Calculated properties

layered hexagonal phase of GaN containing lithium at 4.17% and titanium at 8.33% of the cation sites, constrained to stay flat, cell and ions relaxed to zero stress, single Ga<sub>42</sub>Ti<sub>4</sub>Li<sub>2</sub>N<sub>48</sub> SQS cell; HSE06 on r²SCAN+rVV10 geometries (remark: this method missed its lab check); theoretical energy band gap (counting any defect levels): 2.74 eV
HfB<sub>2</sub> (P6/mmm), vacancy-assisted Ag migration, Hf-site species + V_Hf pair, chemical-potential range cut off by elemental precipitation or spontaneous vacancies, stability against other compounds not imposed; DFT (r2SCAN) (remark: this method missed its lab check; may not be converged with the cell's size; diffusion in real samples may be far faster); Q with thermal equilibrium vacancies (Hf-rich limit): 9.76 eV; Q with thermal equilibrium vacancies (B-rich limit): 6.55 eV
the sublimation Mg2(thd)2(dmamp)2(s) → Mg2(thd)2(dmamp)2(g), molecular crystal, space group P-1, 1 formula unit per primitive cell; PBE0-D4//rev-vdW-DF2 (remark: the same calculation in rev-vdW-DF2 missed its lab check on differences between like compounds); enthalpy of sublimation at 298 K: 137.0 kJ/mol
Cu(111) (clean surface), Si atom (in SiH3; bonded to 3 H, and to 3 Cu of the surface) of the adsorbed product of the step SiH3(NiPr2) → SiH3* + NiPr2*, at a coverage of 1.14/nm²; RPBE ΔSCF on r²SCAN+rVV10 geometries (remark: not checked against measurements; the product may have lower forms); ΔBE(Si 2p3/2) vs. Si bonded to 3 H and N in SiH<sub>3</sub>(NiPr<sub>2</sub>)(g) (adsorbate-free surface work function added): -2.03 eV
amorphous Ga-Zn oxide (Ga:Zn = 5:1), Ga atom (neighbours O at 1.84, 1.84 and 1.86 Å; H at 1.62 Å; nearest metal Ga at 3.05 Å; 1.62 Å from the defect) at an O vacancy with one H 2.2 Å away (charge -1; as H on metal; the missing O was bonded to 2 Ga and 1 Zn; the metals nearest to the vacant site are Ga at 1.6 Å, Ga at 1.7 Å, Zn at 2.4 Å, Ga at 3.0 Å and Ga at 3.1 Å); HSE06 on r²SCAN geometries (remark: such values missed their lab check; a learned potential made the glass; metals trap two of the electrons; the sign means little, as η is near 1); nuclear quadrupole coupling constant C_Q of ⁷¹Ga: -6.3 MHz; electric field gradient asymmetry parameter: 0.91
anatase TiO<sub>2</sub> co-doped with 1 La and 1 V on Ti sites per 16 formula units, lowest in energy of the arrangements tried, cell shape and volume relaxed, space group P1; r²SCAN+rVV10 (remark: not checked against measurements); O-projected weight of the valence band edge: 0.97; fractional contribution of vanadium to the conduction band edge: 0.75; fractional contribution of oxygen to the conduction band edge: 0.15; fractional contribution of titanium to the conduction band edge: 0.11
gaseous WCl5(NiPr2), name: pentachloro(diisopropylamido)tungsten; ωB97X-D3(BJ); widest Cl–W–N angle: 180 degrees
gaseous S(OtBu)2, name: bis(tert-butoxo)sulfur; G0W0@ωB97X-D3(BJ)//ωB97X-D3(BJ); binding energy of occupied level 7 counted down from the HOMO, degenerate levels counted once: 13.1 eV; binding energy of occupied level 8 counted down from the HOMO, degenerate levels counted once: 13.3 eV; binding energy of occupied level 9 counted down from the HOMO, degenerate levels counted once: 13.7 eV; binding energy of occupied level 10 counted down from the HOMO, degenerate levels counted once: 14.1 eV; binding energy of occupied level 11 counted down from the HOMO, degenerate levels counted once: 14.5 eV; binding energy of occupied level 12 counted down from the HOMO, degenerate levels counted once: 15.4 eV
B1-phase AlN with Sb occupying 4.17% of cation sites, cell and ions relaxed to zero stress, single Al<sub>46</sub>Sb<sub>2</sub>N<sub>48</sub> SQS cell; r²SCAN+rVV10; Q<sub>Bader</sub>(Al), mean: 2.54 e; Q<sub>Bader</sub>(Sb), mean: 1.71 e; Q<sub>Bader</sub>(N), mean: -2.50 e
near-interface Ga_Si in a-SiO<sub>2</sub>/a-InGaZnO<sub>4</sub> (model 2), 4-coordinated site (all O) in amorphous SiO<sub>2</sub>, 1.6 Å away from interface 1; DFT (r2SCAN) (remark: one site in one model; shallow levels aren't counted); charge state stable throughout the band gap of amorphous InGaZnO<sub>4</sub>: -1 e
bare (0001) face of beta-Si<sub>3</sub>N<sub>4</sub>, O atom (in OH; bonded to H, and to Si of the surface; donating an H bond to N) of reacted HCOOH (split into OH (on Si) and CHO (on N and Si)), at a coverage of 0.67/nm²; HSE06 ΔSCF on r²SCAN+rVV10 geometries (remark: its lab check passed, but had no case like this; the surface is metastable, as it has a lower form; other products may be lower); BE(O 1s) relative to E<sub>vac</sub> of the surface prior to adsorption (single-line experimental calibration): 537.45 eV
reaction SiCl<sub>3</sub>* → SiCl<sub>2</sub>* + Cl* on Ru/Si-terminated CsCl-type RuSi(110) precovered with 14.4 Si per nm², cell cross-section 0.97 nm^2; harmonic transition-state theory on optB88-vdW//rev-vdW-DF2 (remark: the same calculation in rev-vdW-DF2 missed its lab check on clean surfaces' barriers); log10 k<sub>f</sub>(200 °C) in s⁻¹: 5.3; log10 k<sub>f</sub>(300 °C) in s⁻¹: 6.6; log10 k<sub>f</sub>(400 °C) in s⁻¹: 7.4
P substituting for W at the coincidence interface of tetragonal WSi2(110) with Ta-terminated WC-type TaN(0001), one solute atom per 0.71 nm², matched at 4:9 surface cells, rotated by 0.2°, TaN strained by 3.1% and 2.3%; DFT (r2SCAN) (remark: not checked against measurements; an idealized interface, with no sites tried inside the TaN; the host has moments that may be an artifact; the conductor would break within itself first); free-surface segregation energy E<sub>seg</sub>^FS (solute on the TaN fracture surface, referenced to a substitutional site in bulk WSi<sub>2</sub>, negative if bound): -7.15 eV
SiH(CH<sub>3</sub>)<sub>3</sub>(a) → Si(CH<sub>3</sub>)<sub>3</sub>(a) + H(a) on the Ir(111) surface with a preadsorbed chlorine density of 7.8 atoms/nm², cell cross-section 1.03 nm^2; RPBE//rev-vdW-DF2 (remark: the search may have missed a lower arrangement of the layer; any barrier to entering the layer is left out); TS energy vs. gas-phase reactant: 1.78 eV
substitutional platinum on an tungsten site in a-Ni<sub>55</sub>W<sub>45</sub>, arithmetic mean over sites; DFT (r2SCAN) (remark: a learned potential made the glass); Q<sub>B</sub>(Pt): -1.07 e; QTAIM atomic volume of Pt: 18.3 Å3; magnetic moment of Pt: 0 Bohr magnetons; shortest Pt–X distance (X = any atom): 2.55 Å
reaction of Si(OH)<sub>3</sub>-F with aqueous H<sub>3</sub>O⁺ that breaks the Si-F bond by acid hydrolysis, 1 M etchant, 4 more waters treated explicitly, associative channel; DLPNO-CCSD(T)/CBS//B3LYP-D4 plus ωB97M-V/SMD solvation (remark: this method missed its lab check; probably too high, as the hydronium must stay beside the bond); reactant-complex free energy at 25 °C, referenced to the free reactants: 22.9 kJ/mol; Gibbs free energy change at 25 °C from the separated reactants to transition state 1 (Si-O bond-forming step): 51.5 kJ/mol; G<sub>rel</sub> of the intermediate (adduct, 25 °C, separated reactants as reference): 47.7 kJ/mol; relative Gibbs energy of TS2 at 25 °C (Si-F cleavage and 3 H transfers, separated reactants set to zero): 104.8 kJ/mol; free energy of the product complex with respect to the isolated reactants at 25 °C: 62.0 kJ/mol